{"compound": "Cs2K2NaReO6", "space_group": "C2/m", "method": "r2SCAN", "CBM effective mass [m₀]": 1.40}
{"compound": "Cs1 Po2 Sc1", "space_group": "#194", "method": "r2SCAN+rVV10", "CBM effective mass [m₀]": 0.63}
{"compound": "Cu1 P1 S5 Ti1", "space_group": "#2", "method": "r2SCAN+rVV10", "CBM effective mass [m₀]": 1.60}
{"compound": "H6 Pt1 Ra1", "space_group": "#166", "method": "r2SCAN", "CBM effective mass [m₀]": 0.47}
{"compound": "NaCu2TaSe4", "space_group": "P-42m", "method": "r2SCAN+rVV10", "CBM effective mass [m₀]": 1.00}
{"compound": "Ba1 O7 Sr1 Ta2", "space_group": "#71", "method": "r2SCAN", "CBM effective mass [m₀]": 0.50}
{"compound": "SrPdO3", "space_group": "P63mc", "method": "r2SCAN", "CBM effective mass [m₀]": 2.40}
{"compound": "SrCa2N2", "space_group": "P-3m1", "method": "r2SCAN", "CBM effective mass [m₀]": 0.37}
{"compound": "F12 Sb2 Sr1", "space_group": "#2", "method": "r2SCAN+rVV10", "CBM effective mass [m₀]": 0.77}
{"compound": "Mg2 N3 V1", "space_group": "#36", "method": "r2SCAN", "CBM effective mass [m₀]": 1.50}
{"compound": "Cr5 Na1 Se8", "space_group": "#12", "method": "r2SCAN", "CBM effective mass [m₀]": 1.60}
{"compound": "Cd2 Na3 O6 Sb1", "space_group": "#12", "method": "r2SCAN", "CBM effective mass [m₀]": 0.32}